Relaxed structures from a DFT study of these cases:
- MoF6 adsorbed on a full inhibitor layer of ethanol (bound by EtOH → C2H5O* + ½ H2; 6.7 per nm²) on bare W(110)
- the reaction MoF6 → MoF5* + F* at a full inhibitor layer of ethanol (bound by EtOH → C2H5O* + ½ H2; 6.7 per nm²) on bare W(110)
- the reaction MoF6 → MoF6* (between the inhibitors) at a full inhibitor layer of ethanol (bound by EtOH → C2H5O* + ½ H2; 6.7 per nm²) on bare W(110)
- the reaction [C2H5O]* + MoF6 → F* + [C2H5O]MoF5 at a full inhibitor layer of ethanol (bound by EtOH → C2H5O* + ½ H2; 6.7 per nm²) on bare W(110)
- MoF6 adsorbed on a full inhibitor layer of ethanol (bound by EtOH → C2H5O* + ½ H2; 6.7 per nm²), less one molecule per cell, on bare W(110)
- the reaction [C2H5O]* + MoF6 → F* + [C2H5O]MoF5* at a full inhibitor layer of ethanol (bound by EtOH → C2H5O* + ½ H2; 6.7 per nm²), less one molecule per cell, on bare W(110)
- the reaction MoF6 → MoF5* + F* at a full inhibitor layer of ethanol (bound by EtOH → C2H5O* + ½ H2; 6.7 per nm²), less one molecule per cell, on bare W(110)

They can include metastable forms and reference structures, such as a clean host or a free molecule. Learned potentials proposed many of the starting structures, and made any amorphous part.

A slab (C20F6H50MoO10W84), relaxed in r2SCAN+rVV10 with the first 42 atoms held:
171
Lattice="12.9382 0 0 -5.9863 11.47 0 0 0 27.5" pbc="T T F"
W 3.862 0.273 6
W 11.586 0.819 6
W 6.373 1.365 6
W 1.159 1.912 6
W 8.883 2.458 6
W 3.669 3.004 6
W -1.545 3.55 6
W 6.179 4.096 6
W 0.965 4.643 6
W 8.69 5.189 6
W 3.476 5.735 6
W -1.738 6.281 6
W 5.986 6.827 6
W 0.772 7.374 6
W 8.497 7.92 6
W 3.283 8.466 6
W -1.931 9.012 6
W 5.793 9.558 6
W 0.579 10.104 6
W -4.635 10.651 6
W 3.09 11.197 6
W 0 0 8.235
W 7.724 0.546 8.235
W 2.51 1.092 8.235
W 10.235 1.639 8.235
W 5.021 2.185 8.235
W -0.193 2.731 8.235
W 7.531 3.277 8.235
W 2.317 3.823 8.235
W 10.042 4.37 8.235
W 4.828 4.916 8.235
W -0.386 5.462 8.235
W 7.338 6.008 8.235
W 2.124 6.554 8.235
W -3.09 7.101 8.235
W 4.635 7.647 8.235
W -0.579 8.193 8.235
W 7.145 8.739 8.235
W 1.931 9.285 8.235
W -3.283 9.832 8.235
W 4.441 10.378 8.235
W -0.772 10.924 8.235
W 8.888 2.461 10.446
W 3.862 0.267 10.492
W 11.576 0.806 10.478
W 6.376 1.375 10.467
W 1.16 1.916 10.469
W 3.665 3.007 10.499
W -1.548 3.549 10.472
W 6.193 4.106 10.455
W 0.96 4.645 10.481
W 8.696 5.196 10.475
W 3.484 5.752 10.493
W -1.73 6.295 10.46
W 5.988 6.835 10.476
W 0.765 7.38 10.47
W 8.501 7.909 10.474
W 3.285 8.47 10.475
W -1.932 9.011 10.478
W 5.769 9.526 10.524
W 0.571 10.087 10.467
W -4.636 10.646 10.462
W 3.09 11.18 10.483
W 7.72 0.56 12.527
W 10.034 4.381 12.545
W 0.057 0.065 12.6
W 5.11 2.21 12.641
W -0.284 2.706 12.633
W 4.809 4.919 12.607
W 2.171 6.513 12.599
W 7.12 8.676 12.608
W -3.22 9.841 12.642
W 2.418 1.02 12.657
W 10.239 1.677 12.681
W 7.484 3.283 12.682
W 2.342 3.743 12.71
W -0.361 5.472 12.681
W 7.336 6.027 12.656
W -3.091 7.115 12.68
W -0.545 8.145 12.652
W 1.925 9.292 12.686
W 4.314 10.371 12.741
W -0.804 10.944 12.679
W 4.644 7.671 12.897
O 3.118 5.167 14.068
O 6.41 10.163 14.053
O 10.132 0.348 14.301
O 4.983 0.894 14.264
O 2.544 2.334 14.289
O -0.137 4.088 14.277
O 7.314 4.657 14.324
O -3.504 8.525 14.304
O 0.657 8.799 14.322
O 4.758 7.693 14.809
H 8.15 0.181 14.89
H 10.942 3.658 15.037
H 0.777 1.731 15.142
H 1.082 6.953 15.136
H 6.694 1.52 15.224
H 9.159 4.423 15.217
C 9.163 0.246 15.343
H -1.702 8.574 15.304
H -4.948 10.597 15.278
C -0.999 3.927 15.424
C 8.191 4.897 15.434
H 6.693 7.419 15.443
C 6.972 10.221 15.4
C 5.689 1.154 15.484
C 1.752 2.115 15.475
C 3.039 5.242 15.526
H 8.377 5.971 15.496
C 0.869 7.975 15.483
C -2.752 8.815 15.496
H 4.934 4.234 15.574
H 5.645 6.046 15.635
H 9.102 2.339 15.741
H -1.412 6.01 15.672
C 5.674 7.129 15.737
H -2.801 9.894 15.663
H 2.722 0.251 15.847
H 2.009 5.007 15.79
H 3.23 6.285 15.767
H 2.907 8.558 15.842
H 7.03 9.198 15.759
H 0.164 10.556 15.773
H 3.322 10.758 15.846
H 12.098 0.631 16
H 5.171 1.971 15.987
H -0.635 3.078 16.004
H 1.583 3.071 15.966
H -0.078 7.923 16.028
C 4.034 4.327 16.19
C 9.255 1.41 16.292
H 3.632 3.336 16.346
C -1.045 5.169 16.268
C -0.235 11.392 16.349
C 2.407 1.131 16.409
C 1.96 8.491 16.382
C 6.19 11.075 16.354
H 5.189 10.679 16.511
H 7.261 3.351 16.617
H -3.175 6.999 16.589
C 7.614 4.375 16.732
H -0.065 5.413 16.678
C -3.269 8.077 16.707
H -1.222 11.122 16.724
H 10.226 1.451 16.784
H 1.707 9.465 16.8
H 3.275 1.546 16.918
H -4.314 8.319 16.912
H 8.487 1.328 17.063
H -1.715 5.008 17.117
H 6.779 4.981 17.077
H 6.398 0.101 17.212
H 1.696 0.842 17.183
H 4.31 4.724 17.167
C 5.367 7.544 17.159
H 2.08 7.792 17.214
H 5.333 8.629 17.26
H 6.704 11.075 17.318
H 8.384 4.386 17.507
H 4.41 7.144 17.497
H -2.681 8.365 17.583
H 6.143 7.167 17.83
F 0.47 3.098 18.066
F 1.825 5.395 18.106
F 2.925 3.171 18.966
Mo 1.357 4.095 19.411
F -0.228 5.026 19.697
F 0.902 2.804 20.66
F 2.257 5.087 20.691

A slab (C20F6H50MoO10W84), relaxed in r2SCAN+rVV10 with the first 42 atoms held:
171
Lattice="12.9382 0 0 -5.9863 11.47 0 0 0 27.5" pbc="T T F"
W 3.862 0.273 6
W 11.586 0.819 6
W 6.373 1.365 6
W 1.159 1.912 6
W 8.883 2.458 6
W 3.669 3.004 6
W -1.545 3.55 6
W 6.179 4.096 6
W 0.965 4.643 6
W 8.69 5.189 6
W 3.476 5.735 6
W -1.738 6.281 6
W 5.986 6.827 6
W 0.772 7.374 6
W 8.497 7.92 6
W 3.283 8.466 6
W -1.931 9.012 6
W 5.793 9.558 6
W 0.579 10.104 6
W -4.635 10.651 6
W 3.09 11.197 6
W 0 0 8.235
W 7.724 0.546 8.235
W 2.51 1.092 8.235
W 10.235 1.639 8.235
W 5.021 2.185 8.235
W -0.193 2.731 8.235
W 7.531 3.277 8.235
W 2.317 3.823 8.235
W 10.042 4.37 8.235
W 4.828 4.916 8.235
W -0.386 5.462 8.235
W 7.338 6.008 8.235
W 2.124 6.554 8.235
W -3.09 7.101 8.235
W 4.635 7.647 8.235
W -0.579 8.193 8.235
W 7.145 8.739 8.235
W 1.931 9.285 8.235
W -3.283 9.832 8.235
W 4.441 10.378 8.235
W -0.772 10.924 8.235
W 3.294 8.463 10.445
W 3.845 0.266 10.459
W 11.582 0.81 10.482
W 6.376 1.386 10.475
W 1.155 1.913 10.468
W 8.877 2.457 10.474
W 3.66 3.013 10.484
W -1.549 3.542 10.474
W 6.201 4.12 10.454
W 0.959 4.644 10.478
W 8.701 5.199 10.479
W 3.487 5.751 10.488
W -1.732 6.293 10.462
W 5.998 6.842 10.47
W 0.768 7.375 10.461
W 8.511 7.917 10.492
W -1.926 9.011 10.489
W 5.782 9.533 10.516
W 0.576 10.112 10.475
W -4.633 10.645 10.483
W 3.089 11.207 10.479
W 5.018 2.278 12.547
W 0.094 0.045 12.646
W -0.233 2.664 12.616
W 10.061 4.377 12.551
W 4.829 5.008 12.602
W 2.213 6.526 12.584
W 7.121 8.7 12.64
W 1.956 9.278 12.609
W 4.292 10.392 12.646
W -0.78 10.945 12.637
W 7.644 0.637 12.66
W 2.484 1.015 12.655
W 10.219 1.666 12.695
W 7.464 3.318 12.7
W -0.336 5.456 12.662
W 7.359 6.056 12.671
W -3.06 7.112 12.7
W -0.48 8.111 12.659
W -3.132 9.834 12.687
W 2.33 3.735 12.766
W 4.673 7.731 12.911
O 3.149 5.174 14.065
O 0.131 4.054 14.223
O 6.895 10.107 14.217
O 6.422 0.089 14.304
O 10.314 0.254 14.28
O 2.865 2.295 14.274
O 7.414 4.667 14.346
O 0.798 8.778 14.276
O -3.169 8.471 14.356
O 4.635 7.794 14.815
H 5.169 1.537 15.087
H -1.621 3.472 15.126
H 9.312 4.351 15.117
H 1.202 1.589 15.249
H 2.37 7.806 15.168
H -1.352 7.99 15.208
H -4.391 10.801 15.227
H 2.543 11.31 15.242
C 6.136 1.064 15.32
H 6.901 1.847 15.269
H 0.804 6.972 15.28
C 1.3 7.944 15.346
C -0.635 3.834 15.448
C 8.381 4.884 15.385
H 8.621 5.952 15.405
C 9.57 0.068 15.495
C 2.161 2.044 15.522
H 5.289 4.727 15.504
C 3.199 5.199 15.524
C -2.239 8.586 15.453
H -1.912 9.63 15.52
C -5.317 10.259 15.451
H -1.259 5.866 15.719
H 9.301 2.163 15.825
H 3.277 6.244 15.799
H 6.355 8.263 15.798
H 7.906 9.263 15.785
H 4.263 3.357 15.888
H 2.241 4.827 15.879
H 5.912 6.57 15.857
C 5.511 7.586 15.914
H 3.292 0.264 15.965
H -0.146 3.039 16.007
H 1.957 3.001 15.994
C 4.381 4.425 16.033
H 3.994 10.651 15.985
H 12.469 0.485 16.105
C -0.764 5.074 16.288
C 9.67 1.292 16.372
C 2.936 1.165 16.467
C 6.794 10.979 16.481
C 6.11 0.446 16.696
H 10.697 1.487 16.68
H 7.515 3.394 16.693
C 7.869 4.425 16.732
H 0.201 5.427 16.654
H -3.216 7.094 16.674
C 1.104 8.562 16.707
H 5.902 10.407 16.735
C -2.824 8.108 16.763
H 1.707 9.464 16.812
H -0.627 11.129 16.769
H 7.078 0.017 16.944
H 3.779 1.689 16.909
H 0.062 8.821 16.89
H 4.504 4.616 17.1
H 7.049 5.053 17.08
H -3.618 8.76 17.128
H -1.367 4.84 17.169
C 4.822 7.832 17.242
H 2.281 0.884 17.293
H 9.066 1.166 17.273
H 4.373 8.827 17.268
H 5.878 1.212 17.44
H -5.567 11.125 17.395
H 8.675 4.479 17.468
H 4.04 7.104 17.459
H 1.42 7.844 17.467
H -2.038 8.088 17.522
H 5.558 7.775 18.047
F 0.946 3.166 18.06
F 2.137 5.554 18.141
F 3.397 3.393 18.936
Mo 1.772 4.196 19.424
F 0.127 5.01 19.732
F 1.418 2.85 20.648
F 2.613 5.215 20.722

A slab (C20F6H50MoO10W84, net moment 0.9 μB), relaxed in r2SCAN+rVV10 with the first 42 atoms held:
171
Lattice="12.9382 0 0 -5.9863 11.47 0 0 0 27.5" pbc="T T F"
W 3.862 0.273 6
W 11.586 0.819 6
W 6.373 1.365 6
W 1.159 1.912 6
W 8.883 2.458 6
W 3.669 3.004 6
W -1.545 3.55 6
W 6.179 4.096 6
W 0.965 4.643 6
W 8.69 5.189 6
W 3.476 5.735 6
W -1.738 6.281 6
W 5.986 6.827 6
W 0.772 7.374 6
W 8.497 7.92 6
W 3.283 8.466 6
W -1.931 9.012 6
W 5.793 9.558 6
W 0.579 10.104 6
W -4.635 10.651 6
W 3.09 11.197 6
W 0 0 8.235
W 7.724 0.546 8.235
W 2.51 1.092 8.235
W 10.235 1.639 8.235
W 5.021 2.185 8.235
W -0.193 2.731 8.235
W 7.531 3.277 8.235
W 2.317 3.823 8.235
W 10.042 4.37 8.235
W 4.828 4.916 8.235
W -0.386 5.462 8.235
W 7.338 6.008 8.235
W 2.124 6.554 8.235
W -3.09 7.101 8.235
W 4.635 7.647 8.235
W -0.579 8.193 8.235
W 7.145 8.739 8.235
W 1.931 9.285 8.235
W -3.283 9.832 8.235
W 4.441 10.378 8.235
W -0.772 10.924 8.235
W 8.888 2.46 10.446
W 3.862 0.267 10.492
W 11.577 0.806 10.477
W 6.376 1.374 10.467
W 1.16 1.916 10.468
W 3.665 3.007 10.499
W -1.548 3.549 10.471
W 6.194 4.106 10.456
W 0.96 4.645 10.481
W 8.696 5.196 10.476
W 3.485 5.753 10.494
W -1.73 6.295 10.459
W 5.988 6.835 10.477
W 0.765 7.38 10.47
W 8.501 7.909 10.474
W 3.285 8.47 10.475
W -1.932 9.011 10.478
W 5.769 9.526 10.524
W 0.571 10.087 10.468
W -4.636 10.645 10.462
W 3.09 11.18 10.483
W 7.72 0.559 12.527
W 10.035 4.381 12.545
W 0.058 0.064 12.599
W 5.111 2.21 12.642
W -0.284 2.705 12.631
W 4.81 4.919 12.607
W 2.171 6.513 12.599
W 7.119 8.676 12.609
W -3.22 9.84 12.642
W 2.418 1.019 12.656
W 10.238 1.677 12.68
W 7.485 3.282 12.68
W 2.342 3.743 12.709
W -0.36 5.472 12.679
W 7.336 6.026 12.659
W -3.091 7.114 12.68
W -0.545 8.145 12.652
W 1.925 9.292 12.686
W 4.315 10.372 12.741
W -0.804 10.943 12.68
W 4.643 7.673 12.898
O 3.121 5.167 14.061
O 6.407 10.164 14.052
O 10.129 0.349 14.298
O 4.987 0.894 14.262
O 2.545 2.333 14.283
O -0.137 4.089 14.268
O 7.32 4.651 14.322
O -3.504 8.523 14.302
O 0.658 8.797 14.318
O 4.76 7.688 14.806
H 8.148 0.182 14.889
H 10.942 3.659 15.029
H 0.779 1.733 15.139
H 1.085 6.952 15.135
H 6.694 1.521 15.226
H 9.164 4.425 15.22
C 9.161 0.247 15.342
H -1.704 8.571 15.304
H -4.95 10.599 15.277
C -1 3.929 15.418
C 8.195 4.895 15.436
H 6.693 7.421 15.449
C 6.97 10.224 15.4
C 5.69 1.155 15.485
C 1.754 2.116 15.472
C 3.04 5.242 15.523
H 8.377 5.971 15.495
C 0.87 7.973 15.482
C -2.753 8.813 15.496
H 4.94 4.239 15.569
H 5.647 6.045 15.64
H 9.1 2.34 15.741
H -1.415 6.012 15.667
C 5.675 7.128 15.74
H -2.802 9.893 15.661
H 2.723 0.251 15.846
H 2.012 5.005 15.786
H 3.229 6.285 15.763
H 2.906 8.559 15.843
H 7.027 9.2 15.76
H 0.162 10.557 15.775
H 3.321 10.759 15.844
H 12.097 0.636 15.998
H 5.169 1.972 15.986
H -0.634 3.083 15.999
H 1.587 3.072 15.964
H -0.078 7.921 16.026
C 4.037 4.328 16.184
C 9.253 1.411 16.291
H 3.637 3.336 16.338
C -1.045 5.172 16.261
C -0.236 11.393 16.35
C 2.409 1.132 16.406
C 1.96 8.489 16.383
C 6.188 11.079 16.353
H 5.188 10.684 16.513
H 7.263 3.351 16.619
H -3.175 6.998 16.593
C 7.617 4.375 16.733
H -0.065 5.414 16.671
C -3.271 8.077 16.708
H -1.223 11.124 16.725
H 10.224 1.452 16.784
H 1.705 9.462 16.802
H 3.274 1.548 16.917
H -4.316 8.318 16.911
H 8.486 1.328 17.063
H -1.711 5.008 17.112
H 6.783 4.983 17.079
H 6.396 0.101 17.213
H 1.696 0.848 17.18
H 4.307 4.723 17.163
C 5.36 7.545 17.16
H 2.077 7.787 17.212
H 5.323 8.631 17.259
H 6.703 11.083 17.317
H 8.387 4.385 17.508
H 4.404 7.143 17.496
H -2.685 8.368 17.583
H 6.134 7.172 17.834
F 0.457 3.08 18.008
F 1.815 5.438 18.048
F 2.927 3.163 18.901
Mo 1.36 4.092 19.352
F -0.248 4.987 19.592
F 0.901 2.784 20.606
F 2.334 5.044 20.609

A slab (C20H50O10W84), relaxed in r2SCAN+rVV10 with the first 42 atoms held:
164
Lattice="12.9382 0 0 -5.9863 11.47 0 0 0 25" pbc="T T F"
W 3.862 0.273 6
W 11.586 0.819 6
W 6.373 1.365 6
W 1.159 1.912 6
W 8.883 2.458 6
W 3.669 3.004 6
W -1.545 3.55 6
W 6.179 4.096 6
W 0.965 4.643 6
W 8.69 5.189 6
W 3.476 5.735 6
W -1.738 6.281 6
W 5.986 6.827 6
W 0.772 7.374 6
W 8.497 7.92 6
W 3.283 8.466 6
W -1.931 9.012 6
W 5.793 9.558 6
W 0.579 10.104 6
W -4.635 10.651 6
W 3.09 11.197 6
W 0 0 8.235
W 7.724 0.546 8.235
W 2.51 1.092 8.235
W 10.235 1.639 8.235
W 5.021 2.185 8.235
W -0.193 2.731 8.235
W 7.531 3.277 8.235
W 2.317 3.823 8.235
W 10.042 4.37 8.235
W 4.828 4.916 8.235
W -0.386 5.462 8.235
W 7.338 6.008 8.235
W 2.124 6.554 8.235
W -3.09 7.101 8.235
W 4.635 7.647 8.235
W -0.579 8.193 8.235
W 7.145 8.739 8.235
W 1.931 9.285 8.235
W -3.283 9.832 8.235
W 4.441 10.378 8.235
W -0.772 10.924 8.235
W 8.89 2.465 10.447
W 3.862 0.27 10.486
W 11.579 0.81 10.482
W 6.375 1.378 10.464
W 1.156 1.914 10.469
W 3.664 3.01 10.497
W -1.547 3.548 10.476
W 6.193 4.107 10.455
W 0.96 4.645 10.48
W 8.697 5.199 10.477
W 3.485 5.751 10.487
W -1.731 6.294 10.465
W 5.991 6.837 10.475
W 0.764 7.377 10.469
W 8.502 7.912 10.478
W 3.284 8.466 10.468
W -1.931 9.011 10.479
W 5.772 9.529 10.524
W 0.571 10.09 10.463
W -4.637 10.646 10.464
W 3.089 11.185 10.479
W 7.716 0.572 12.522
W 0.064 0.054 12.623
W 2.423 1.026 12.646
W 5.108 2.207 12.643
W -0.277 2.704 12.64
W 10.042 4.379 12.55
W 4.814 4.93 12.595
W 2.178 6.516 12.589
W -0.535 8.142 12.647
W 7.122 8.684 12.617
W -3.201 9.849 12.644
W 10.24 1.669 12.692
W 7.488 3.286 12.682
W 2.344 3.75 12.704
W -0.347 5.468 12.687
W 7.342 6.032 12.657
W -3.079 7.118 12.692
W 1.921 9.3 12.68
W 4.295 10.376 12.704
W -0.8 10.956 12.678
W 4.648 7.692 12.885
O 3.13 5.18 14.076
O 6.619 10.121 14.152
O 10.228 0.298 14.315
O 5.049 0.892 14.296
O 2.59 2.334 14.296
O -0.066 4.07 14.314
O 7.299 4.648 14.344
O -3.417 8.547 14.328
O 0.663 8.79 14.337
O 4.751 7.737 14.819
H 8.294 0.037 14.99
H 6.847 1.43 15.141
H -1.951 4.076 15.133
H 1.119 6.931 15.095
H 0.88 1.655 15.197
H 9.159 4.434 15.2
H -1.606 8.935 15.238
H -4.728 10.754 15.267
C 9.314 0.168 15.398
C -0.918 3.87 15.447
C 8.186 4.888 15.436
H 6.718 7.631 15.397
C 7.245 10.272 15.44
C 5.835 1.129 15.459
C 1.844 2.089 15.492
C 3.123 5.256 15.519
H 8.355 5.964 15.514
C 0.882 7.942 15.464
C -2.657 8.787 15.512
H 5.091 4.402 15.573
H 5.809 6.164 15.595
H 9.203 2.272 15.738
H -0.883 2.811 15.722
C 5.738 7.246 15.704
H 2.963 0.303 15.846
H 2.106 5.025 15.843
H 3.343 6.295 15.758
H 2.913 8.534 15.837
H 7.44 9.279 15.846
H 0.222 10.522 15.757
H 3.555 10.706 15.922
H 12.2 0.605 15.983
H 5.406 1.989 15.98
H 1.642 3.044 15.98
H 3.824 3.295 16.04
H -2.522 6.713 16.045
H -0.069 7.863 16.003
H -3.006 9.727 15.952
C 4.144 4.325 16.113
C 9.381 1.363 16.316
H -0.483 5.789 16.313
C -0.11 11.379 16.343
C 2.585 1.151 16.418
C 1.968 8.454 16.377
C 6.397 11.079 16.386
C -2.818 7.659 16.503
H 7.324 3.303 16.62
C -0.54 4.745 16.62
H 5.433 10.603 16.55
C 7.646 4.337 16.74
H 10.355 1.442 16.8
H -3.856 7.574 16.838
H 1.711 9.422 16.805
H -1.091 11.155 16.764
H 3.435 1.628 16.905
H 8.619 1.285 17.094
H 0.416 4.456 17.059
H 6.8 4.919 17.104
C 5.438 7.614 17.144
H 6.576 0.063 17.17
H 1.913 0.789 17.198
H 4.317 4.575 17.164
H 2.101 7.749 17.203
H 5.33 8.691 17.264
H -1.305 4.66 17.397
H -2.19 7.834 17.381
H 6.904 11.165 17.35
H 8.432 4.365 17.501
H 4.517 7.144 17.493
H 6.255 7.279 17.788

A slab (C20F6H50MoO10W84), relaxed in r2SCAN+rVV10 with the first 42 atoms held:
171
Lattice="12.9382 0 0 -5.9863 11.47 0 0 0 27.5" pbc="T T F"
W 3.862 0.273 6
W 11.586 0.819 6
W 6.373 1.365 6
W 1.159 1.912 6
W 8.883 2.458 6
W 3.669 3.004 6
W -1.545 3.55 6
W 6.179 4.096 6
W 0.965 4.643 6
W 8.69 5.189 6
W 3.476 5.735 6
W -1.738 6.281 6
W 5.986 6.827 6
W 0.772 7.374 6
W 8.497 7.92 6
W 3.283 8.466 6
W -1.931 9.012 6
W 5.793 9.558 6
W 0.579 10.104 6
W -4.635 10.651 6
W 3.09 11.197 6
W 0 0 8.235
W 7.724 0.546 8.235
W 2.51 1.092 8.235
W 10.235 1.639 8.235
W 5.021 2.185 8.235
W -0.193 2.731 8.235
W 7.531 3.277 8.235
W 2.317 3.823 8.235
W 10.042 4.37 8.235
W 4.828 4.916 8.235
W -0.386 5.462 8.235
W 7.338 6.008 8.235
W 2.124 6.554 8.235
W -3.09 7.101 8.235
W 4.635 7.647 8.235
W -0.579 8.193 8.235
W 7.145 8.739 8.235
W 1.931 9.285 8.235
W -3.283 9.832 8.235
W 4.441 10.378 8.235
W -0.772 10.924 8.235
W 6.193 4.146 10.435
W 5.984 6.842 10.444
W 3.273 8.465 10.433
W 3.861 0.269 10.498
W 11.59 0.814 10.478
W 6.386 1.39 10.479
W 1.168 1.884 10.482
W 8.894 2.455 10.466
W 3.667 2.995 10.501
W -1.542 3.56 10.491
W 0.972 4.643 10.452
W 8.695 5.179 10.486
W 3.475 5.759 10.472
W -1.732 6.274 10.472
W 0.745 7.362 10.47
W 8.484 7.885 10.505
W -1.941 8.996 10.479
W 5.788 9.552 10.503
W 0.576 10.11 10.451
W -4.622 10.652 10.498
W 3.09 11.214 10.457
W -0.158 2.738 12.494
W 4.826 5.026 12.541
W 5.075 2.231 12.594
W 7.504 3.338 12.638
W 10.06 4.393 12.644
W 2.156 6.51 12.569
W -0.511 8.178 12.639
W 7.106 8.723 12.624
W 1.917 9.347 12.597
W -3.212 9.758 12.646
W 4.338 10.371 12.555
W -0.828 10.93 12.594
W 7.738 0.582 12.715
W 10.179 1.639 12.73
W 2.352 3.796 12.69
W -3.078 7.042 12.658
W 2.439 1.051 12.766
W 4.622 7.748 12.842
W -5.922 11.447 12.782
W -0.383 5.461 12.864
W 7.299 6.045 12.9
O 11.161 0.157 14.03
O 4.307 0.861 14.009
O 3.145 5.22 14.058
O 0.768 8.911 14.267
O 2.198 2.505 14.367
F 10.196 2.899 14.434
F 6.266 3.181 14.392
O -3.053 8.242 14.354
O 7.253 9.978 14.365
O 4.463 7.879 14.745
F 7.304 0.429 14.754
O -0.327 5.322 14.788
O 7.255 6.062 14.786
H 0.278 1.998 14.946
Mo 8.082 2.347 15.103
H -1.339 7.35 15.079
H 0.765 3.674 15.231
H 2.351 8.018 15.214
H -1.376 9.109 15.163
C 1.108 2.645 15.289
C -1.97 8.212 15.315
H -3.819 9.969 15.261
C 1.299 8.219 15.421
C 4.949 11.2 15.409
H -4.747 11.432 15.445
C 4.401 1.095 15.455
C 3.095 5.29 15.509
H 0.774 7.267 15.527
H 5.37 10.203 15.47
C -4.823 10.343 15.459
H 3.871 11.146 15.53
H 5.203 1.801 15.605
H 3.462 1.55 15.73
H 5.182 4.818 15.707
H 9.062 6.004 15.684
H 2.112 4.934 15.812
H -2.122 5.403 15.785
H 3.161 6.345 15.753
H 8.211 7.524 15.783
H 6.146 8.286 15.803
H -0.46 10.802 15.807
H -1.289 3.876 15.879
C -1.127 4.958 15.898
C 8.084 6.446 15.863
C 5.21 7.745 15.934
H 4.113 3.456 15.99
F 8.612 3.929 15.962
C 4.223 4.523 16.135
H 5.468 6.699 16.062
H 11.307 1.703 16.176
C -1.304 11.331 16.241
F 9.202 1.441 16.3
H -2.168 10.676 16.317
H -0.293 0.573 16.417
C 11.57 0.675 16.397
F 6.812 2.176 16.534
H 1.692 10.029 16.531
C 1.465 2.325 16.73
C 1.195 9.066 16.669
C -2.39 8.131 16.77
C 7.674 9.881 16.84
H 1.777 1.292 16.884
H -2.818 7.169 17.039
H 7.815 8.816 16.998
H -3.088 8.913 17.048
H 0.164 9.256 16.954
H 4.068 9.253 17.01
H 2.263 2.977 17.087
H 6.641 10.119 17.066
H 4.981 0.17 17.247
H 4.256 4.728 17.209
H 7.051 5.079 17.182
C -0.481 5.364 17.207
C 7.561 6.039 17.232
C 4.462 8.247 17.154
H 0.478 4.862 17.348
H -0.309 6.438 17.259
H 11.185 0.454 17.395
H 0.584 2.5 17.351
H 3.629 7.591 17.41
H -1.499 8.272 17.384
H 1.674 8.543 17.499
H -4.644 10.406 17.573
H 6.893 6.782 17.67
H 8.403 5.908 17.915
H -1.134 5.082 18.036
H 5.139 8.264 18.012
